We ran r2SCAN+rVV10 on the band of the Si-Si stretch of Si bonded to three C and Si (mixed with the motion of the slab's own bonds; one mode per cell) at the reacting site after the step Si-H* + SiMe3(NMe2) → Si-SiMe3* + HNMe2 on Si(111) slab with a single H atom adsorbed on every top-layer atom (1.2 nm² surface cell) (remark: not checked against measurements; this method's intensities are noisy on Si and Ge, and weak ones by twofold or more; the product may have lower forms; less sure, as it couples to atoms that were held) and found that its out-of-plane IR intensity per cell is 0.4 km/mol.
We ran PBEsol (partly with r2SCAN force constants) + T-matrix and Boltzmann transport on a vacancy on Be's site in wurtzite BeO [P63mc] (charge -2, no free-carrier scattering, averaged over directions) (remark: the same calculation in r2SCAN missed its lab check on dopants that give free carriers; the defect's scattering is probably a little low; a lower structure may have been missed; this charge state may not be the stable one) and found that its κ_ph (T = 300 K, n_def = 1 × 10¹⁷ cm⁻³) is 371 W/m·K, its lattice thermal conductivity at 300 K for a defect concentration of 1 × 10¹⁸ cm⁻³ is 366 W/m·K, its phonon thermal conductivity at 300 K and a defect density of 1 × 10¹⁹ cm⁻³ is 330 W/m·K, its lattice heat conductivity for 1 × 10²⁰ defects per cubic centimetre at 300 K is 189 W/m·K and its κ_L at 300 K with 1 × 10²¹ defects/cm³ is 68.1 W/m·K.
When the gas-phase dissociation Si(NH2)(OMe)3 → Si(NH2)(OMe)2 + OCH3 is calculated with B2GP-PLYP-D3(BJ)//ωB97X-D3(BJ) (remark: not checked against measurements), the ΔE_diss(0 K) is 5.27 eV.
When a complex of a F atom occupying an O lattice site and an Al atom occupying a Si lattice site in alpha-quartz SiO2 (charge -1, spin 1/2, about C1 symmetry, nucleus: O with 1 Si at 1.57 Å and 1 Al at 1.72 Å, 3.76 Å from the atom with the most spin) is calculated with r2SCAN on HSE06 geometries (remark: this charge is never the stable one; in a test radical the isotropic part was over 25% off the all-electron value), the isotropic part of the ¹⁷O hyperfine tensor is -7.09 MHz and the b(¹⁷O) in A∥ = a + 2b is -1.86 MHz.
We ran r2SCAN with spin–orbit coupling + Boltzmann transport with a constant mean free path on GaZnY [P6_3/mmc, #194] (r2SCAN-relaxed structure) (remark: the same calculation in r2SCAN missed its lab check; a component's sign depends on the scattering that is assumed) and found that its 295 K ordinary Hall coeff. (low field, B along a, − for electrons, + for holes) is 1.09 ×10⁻¹⁰ m³/C, its low-field ordinary R_H (295 K, H ∥ c) is -1.13 ×10⁻¹⁰ m³/C and its ordinary Hall effect (OHE) coefficient averaged over orientations at 295 K (weak field, negative for electrons) is 0.350 ×10⁻¹⁰ m³/C.
When SiMe3(OMe) adsorbed on bare α-MoO3(010) (non-dissociative adsorption, θ = 0.77 nm⁻²) is calculated with r2SCAN+rVV10 (remark: at best metastable, as a reacted form is lower in r2SCAN+rVV10), the shortest nonbonded Si···O distance between adsorbate Si and surface O is 3.36 Å.
We ran HSE06 on an interstitial Ag atom in 2H-WS2 and found that its minimum Ag–S interatomic distance in charge state +1 is 2.54 Å and its minimum Ag–S interatomic distance in charge state 0 is 2.53 Å.
We ran r2SCAN on B on Si's site at the C core of the basal 30° Shockley partial in SiC [P63mc] (4H polytype, Burgers vector 1/3⟨1-100⟩, line along ⟨11-20⟩, glide plane (0001), core structure: glide set, with its core atoms paired along the line, one defect per 12.3 Å of line) (remark: not checked against measurements) and found that its charge transition level ε(0/-1) in the bulk, relative to the VBM is 0.12 eV.
We ran r2SCAN+rVV10 on initially bare Cu(111), after adsorbing 1.5 F per nm² (0.66 nm² cell) and found that its mean QTAIM charge of added fluorine bonded to 3 neighbouring Cu in an fcc hollow is -0.72 e and its ⟨d(F–Cu)⟩ for added F with 3-fold Cu coordination in an fcc hollow is 2.050 Å.
When a Cl atom (bonded to Si, and to Ir of the surface) of intact adsorbed Si2Cl6 on Ir(111) with a quarter monolayer of O adsorbed at fcc hollows in a (2×2) pattern (coverage 0.98 × 10¹⁴ cm⁻²) is calculated with r2SCAN+rVV10 (remark: at best metastable, as a reacted form is lower), the length of the Cl–Si bond is 2.09 Å, the chlorine–iridium bond distance to the surface is 2.71 Å and the z coordinate relative to the highest non-hydrogen atom of the slab without adsorbate is 1.5 Å.
We ran r2SCAN+rVV10 on antiparallel-stacked bilayer HfS2 (AbC CbA) (anion sites in capitals, lowest plane first, at a biaxial strain of -2%) (remark: not checked against measurements) and found that its energy difference relative to the AbC AcB stacking configuration is 60.63 meV per unit cell and its van der Waals gap (distance between facing atomic planes) is 3.576 Å.
When an As atom occupying a N lattice site in GaN (charge state +1, 1 unpaired electron, free-carrier scattering neglected, directionally averaged) is calculated with HSE06 (partly with r2SCAN force constants) + T-matrix and Boltzmann transport (remark: the same calculation in r2SCAN missed its lab check on dopants that give free carriers; the defect's scattering is probably a little low; leaves out scattering by the defect's spin or reorientation; rough, as it's largely extrapolated to long waves; rough, as its electronic state depends on the k-points), the κ_L at 300 K with 1 × 10²¹ defects/cm³ is 23.2 W/m·K.